Computed values

compound	space group	method	result
Cs2Cr7S8	C2/m	DFT-r2SCAN	volume 25.6 Å³/atom
AsS3	C2	r2SCAN+rVV10	energy of formation -0.08 eV/atom
SrAgTeF	P4/nmm	DFT-HSE06	volume 22.9 Å³/atom
FePO4·H2O	C2/c	r2SCAN+U+rVV10	density 3.25 g/cm³; energy above competing phases -25 meV/atom